First-principles data

Compound & Space group & Functional & Result \\
\hline
Au3GeP7 & P21/m & r²SCAN & P 3p electron count per atom (filled states) 3.5; band center ε_3p − E_F of occupied P states -5.21 eV \\
Au3K2CsAs2 & R-3m & r2SCAN+rVV10 & magnitude of the K quadrupole coupling constant 1.15 MHz; frequency of the uppermost K NQR line 0.575 MHz; principal EFG component V_zz at the As site 0.97 ×10²¹ V/m²; η_Q(As) 0.00; magnitude of the As quadrupole coupling constant 7.31 MHz; frequency of the uppermost As NQR line 3.66 MHz \\
C12H19NO7 & P21 & r2SCAN+rVV10 shifted to the HSE06 gap & 589 nm refractive index along an indicatrix axis inclined at 33° to a 1.57; index of refraction for b-polarized light (589 nm) 1.58; refractive index at 589 nm at 51° to the c axis 1.65 \\
TlIn2TiBr6 & P-1 & r2SCAN+U+rVV10 shifted to the HSE06 gap & refractive index at 589 nm for light polarized at 22° to b 2.27; refractive index at 589 nm at 23° to the c axis 2.32; 589 nm refractive index along an indicatrix axis inclined at 36° to a 2.36 \\